crystal; space group; functional; formation energy from the elements [eV atom⁻¹]
monoclinic InAsS; C2/m; r2SCAN+D3(BJ); -0.5
triclinic C8H7IO2Ru; P-1; rVV10; -0.3
monoclinic PbPdS2Te; C2/m; rev-vdW-DF2; -0.3
monoclinic CrSc3N4; P2/c; DFT (PBEsol); -1.7
tetragonal K2TeCl4Br2; I4/mmm; DFT (PBEsol); -1.3
tetragonal MnLaSb2; P4/nmm; PET-OMat-S (machine-learned potential); -0.6
orthorhombic CaSrBa2P2O; Cmme; HSE06 hybrid DFT; -1.7
hexagonal Ni3TiSiGe; P-6m2; RPA@r2SCAN; -0.2